Task: estimate the LDA result for D019 trititanium aluminide (10-10) (film 4.9 angstroms in thickness) (remark: doubtful: it includes the strain energy of another functional's geometry).
Answer: surface energy σ 2.3 J m⁻²

Task: estimate the LDA result for orthorhombic Al<sub>8</sub>RhIr<sub>2</sub> (001) (Immm, no. 71) (film 5.7 angstroms in thickness) (remark: doubtful: it includes the strain energy of another functional's geometry).
Answer: surface energy σ 2.1 J m⁻²

Q: What does r2SCAN give for tetragonal MoZrN (100) (P4/nmm, no. 129) (film 11.2 angstroms in thickness)?
A: The surface energy σ is 3.1 J m⁻².

Q: What does r2SCAN give for tetragonal magnesium germanium nitride (110) (I-42d, no. 122) (film 10.0 angstroms in thickness)?
A: The surface energy σ is 1.9 J m⁻².